Simulation summary

Experimentally, CuF2 (P21/c) has a formation enthalpy of -539 kJ/mol (298 K).
Task: estimate the PET-MAD-S 1.6 (machine-learned potential) result for monoclinic CuF2.
Answer: ΔHf -1.71 eV per atom

Q: What does PBE+D3 give for a sheet of AlB3N4?
A: The ΔHf is -0.90 eV per atom.

Q: What does PBEsol give for Ag5PS4 (space group Cmc21)?
A: The ΔHf is -0.09 eV per atom.

Q: What does optB88-vdW give for a 2D form of ordered PtS0.4Se1.6 (space group C2/m, No. 12) (1L nanosheet)?
A: The ΔHf is -0.29 eV per atom.